At the r2SCAN level, orthorhombic LaGaSi (Pmma) shows a magnitude of the Ga quadrupole coupling constant of 7.37 MHz, a maximum gallium nuclear quadrupole resonance (NQR) frequency of 3.69 MHz, a Vzz(Si) of 2.80 ×10²¹ V/m² and a quadrupole asymmetry parameter for silicon of 0.84.
At the r2SCAN level, tetragonal K2ZnP2O7 (P42/mnm) shows a Pugh's ductility index (B/G) of 1.83, a longitudinal sound velocity of 5.47 km s⁻¹, a transverse wave speed cT of 3.08 km s⁻¹, an average elastic wave velocity vm of 3.42 km s⁻¹, a Debye temperature of 417 K and a minimum lattice thermal conductivity of 1.1 W/mK.
At the r2SCAN level, tetragonal ZrNi2Al5 (I4/mmm) shows a G-modulus of 95.0 GPa, a modulus of elasticity of 230 GPa, a negative ratio of transverse to axial strain of 0.21, a D_calc of 4.93 g/cc, an incompressibility K of 131 GPa and an AU of 0.07.
At the r²SCAN+rVV10 level, monoclinic NiSb2Se4 (C2/m) shows an occupied Se 4p band center relative to the valence band maximum of -3.18 eV.
At the r²SCAN+U shifted to the HSE06 gap level, orthorhombic Ra2YV3O8 (Cmmm) shows a n∞ of 2.23, an electronic dielectric constant of 4.99, an index of refraction n for 589 nm light of 2.31, a birefringence Δn at long wavelengths of 0.079, a Δn at 589 nm of 0.044 and a lowest photon energy with direct absorption coefficient α_dir ≥ 1 μm⁻¹ of 1.27 eV.
According to r2SCAN, orthorhombic Ac2NpO6 (Pnnm) has an electron mass parallel to the a-axis of 5.5 m0, a me* along c of 25 m0 and a b-axis electron effective mass of 47 m0.
At the r²SCAN+U level, monoclinic Ba3U2NpO9 (C2/m) shows a me* at 6° from [10−1] of 26 m0, a me* at 13° from [101] of 38 m0 and a b-axis electron effective mass of 38 m0.
At the r2SCAN level, tetragonal YMg4Ag5 (P4/mmm) shows a bulk elastic modulus of 69 GPa.